Simulation summary

CoPtCu in P3m1
functional: SevenNet-l3i5 (machine-learned potential)
formation enthalpy: 0.0 eV atom⁻¹